Computed values

According to optPBE-vdW, a neutral Se monovacancy (site 4 of 5) in ordered Sn₀.₁₂₅Ge₀.₈₇₅Se₀.₈₇₅Te₀.₁₂₅ (Pmm2, orthorhombic) (32-atom cell, μ_i = μ_i(pure element)) (remark: doubtful: it includes the strain energy of another functional's geometry) has an energy of formation of 2.22 eV.
According to vdW-DF, a neutral Ag-on-Au antisite in Au2Ag7InSn2 (Amm2) (36-atom cell, from the pure elements) (remark: doubtful: it includes the strain energy of another functional's geometry) has an energy of formation of 0.14 eV.
At the GGA-PBEsol level, a neutral Cd monovacancy in ordered Cd₀.₂₅Hg₀.₇₅Se₀.₅Te₀.₅ (R3m, rhombohedral) (32-atom cell, μ_i = μ_i(pure element)) shows an energy of formation of 2.25 eV.
According to GGA-PBEsol, a neutral Sb self-interstitial in ordered Ga₀.₃₇₅Al₀.₆₂₅Sb (R3m, rhombohedral) (48-atom cell, μ_i = μ_i(pure element)) has an energy of formation of 2.58 eV.
According to GGA-PBEsol, a neutral Zr monovacancy (site 2 of 2) in ordered Zr₀.₇₅Ti₀.₂₅N (P-1, triclinic) (32-atom cell, μ_i = μ_i(pure element)) (remark: doubtful: it relaxed to a cell whose proportions differ from the given one's by over 8%) has an energy of formation of 3.14 eV.
At the SevenNet-0 (machine-learned potential) level, a neutral Ga vacancy (site 3 of 3) in Sr2PtZn3Ga4 (P-4m2) (30-atom cell, from the pure elements) shows an energy of formation of 0.60 eV.
According to GGA-PBEsol, a neutral Sn monovacancy in SnAuAgBaSe₄ (C2, monoclinic) (32-atom cell, μ_i = μ_i(pure element)) has an energy of formation of 3.47 eV.
According to DFT-LDA, a neutral Ni vacancy (site 4 of 5) in Mn3FeNi12 (Cmmm) (32-atom cell, from the pure elements) (remark: doubtful: it includes the strain energy of another functional's geometry) has an energy of formation of 2.32 eV.